First-principles data

According to r²SCAN, Cu2AsPO7 in Cm (remark: without LO-TO splitting) has a highest zone-center phonon frequency of 1137 cm⁻¹.

According to r2SCAN+rVV10, KPrSiS₄ in P2₁ (remark: without LO-TO splitting) has a highest zone-center phonon frequency of 567 cm⁻¹.

At the r²SCAN level, Ba₈Al₁₀O₅(BO₃)₁₂ in P-1 (remark: without LO-TO splitting) shows a highest zone-center phonon frequency of 1406 cm⁻¹.

At the r²SCAN level, AgInTiS₃ in Cmcm (remark: has imaginary modes; without LO-TO splitting) shows a highest zone-center phonon frequency of 362 cm⁻¹.